First-principles data

| compound | space group | system | functional | remark | result | observed |
|---|---|---|---|---|---|---|
| Ga₂Te₄Zn | P4̄2m | - | LAK | - | calculated bandgap 1.1 eV | Ga2Te4Zn (phase not stated): band gap = 1.35 eV (298 K, defect chalcopyrite structure uncertain) |
| Ba₃CaO₄ | Cmmm | on the lattice of Sr3CaO4 | PBEsol | - | calculated Eg (direct) 0.774 eV | - |
| Pb₃S₃Se₂Sn₂ | R3m | - | HSE06 | doubtful | me* 0.12 m₀ | - |
| CNbRuW | P6̄m2 | - | r²SCAN | - | bulk resistivity at room temperature 42 micro-ohm cm | - |
| CdMnTe₂ | Pmm2 | - | HSE06 | not the ground state | net spin moment 1.2 μB/atom | - |
| Br₂CsFSn | P2₁/m | at 6 GPa | HSE03+SOC | - | calculated bandgap 3.5 eV | - |
| Cd₂O₆PY | R3̄ | - | r²SCAN | - | ε(0) 28 | - |
| CrMo3Ru2 | R-3m | +2.4% biaxial strain in the (11-20) plane | TM | - | D(E) averaged from about 0.2 eV below to about 0.2 eV above EF 0.719 states/eV per atom; strain energy 23.30 meV/atom; half-trace of the in-plane stress tensor (compression negative) 10.52 GPa | - |
| TiAu5 | Cmmm | - | PBEsol+DMFT | - | maximum long-time d-shell magnetic moment in the paramagnetic phase 0.659 μB; maximum instantaneous local moment of a d shell 1.734 μB; effective mass enhancement 1.438 | - |
| Ga₂Mg₂S₂Se₃ | P3̄m1 | - | DD-RSH-CAM | - | calculated bandgap 2.1 eV | - |
| BiBr₆Li₂Na | R3̄ | +1.5% biaxial strain in the (0001) plane | r2SCAN+SOC | - | cell volume per atom 30 Å^3/atom | - |
| PbSeSn₄Te₄ | I4mm | - | AM05 | - | cell volume per atom 31 Å^3/atom | - |